Computed values

With PBEsol on HSE06 geometries, we obtain for a Mg_In-N_O pair in cubic In₂O₃ (charge +1, spin 1/2, on the In site with 6 O at a mean 2.19 Å, about C1 symmetry, nucleus: In with 5 O at 2.12 to 2.24 Å and 1 N at 2.29 Å, 2.29 Å from the atom with the most spin) (remark: the isotropic part lacks core polarization) an isotropic part of the ¹¹⁵In hyperfine interaction of -103 MHz and a ¹¹⁵In anisotropic HF coupling A_aniso (A∥ = A_iso + 2A_aniso) of 2.87 MHz. With DD-PBE0 on HSE06 geometries, we obtain for W on In's site in InGaZnO4 (P2/m) (Ga and Zn ordered in rows, charge +1, spin 1, on the In site with 6 O at a mean 2.19 Å, about C2h symmetry, nucleus: In with 6 O at 2.14 to 2.24 Å, 3.33 Å from the atom with the most spin, mean of 4 alike) (remark: sensitive to the k-mesh; the isotropic part lacks core polarization) an isotropic part of the ¹¹⁵In hyperfine interaction of 233 MHz and a ¹¹⁵In anisotropic HF coupling A_aniso (A∥ = A_iso + 2A_aniso) of 2.66 MHz. With HSE06, we obtain for an In_Ga-Mg_Ga pair in beta-Ga₂O₃ (charge +1, spin 1, on the Ga site with 6 O at a mean 2.00 Å and the Ga site with 6 O at a mean 2.00 Å, about C1 symmetry, nucleus: In with 6 O at 2.07 to 2.20 Å, part of the defect, 3.66 Å from the atom with the most spin) (remark: the isotropic part lacks core polarization) an isotropic part of the ¹¹⁵In hyperfine interaction of -3.58 MHz and a ¹¹⁵In anisotropic HF coupling A_aniso (A∥ = A_iso + 2A_aniso) of 0.29 MHz. With r2SCAN on HSE06 geometries, we obtain for an O_P-Hᵢ pair in cubic InP (F4̄3m) (charge +1, spin 1/2, about C3v symmetry, nucleus: In with 1 H at 2.42 Å and 3 P at 2.54 Å, 2.42 Å from the atom with the most spin) (remark: this charge is never the stable one; the isotropic part lacks core polarization; in a test radical the isotropic part was over 25% off the all-electron value) an isotropic part of the ¹¹⁵In hyperfine interaction of 1183 MHz and a ¹¹⁵In anisotropic HF coupling A_aniso (A∥ = A_iso + 2A_aniso) of 131 MHz. Calculations on an In_Hf-Hᵢ pair in monoclinic HfO₂ (charge +1, spin 1/2, about C1 symmetry, nucleus: In with 6 O at 2.07 to 2.33 Å, part of the defect, 2.51 Å from the atom with the most spin) with PBEsol on HSE06 geometries (remark: the isotropic part lacks core polarization) yield an isotropic part of the ¹¹⁵In hyperfine interaction of -71.5 MHz and a ¹¹⁵In anisotropic HF coupling A_aniso (A∥ = A_iso + 2A_aniso) of 2.38 MHz.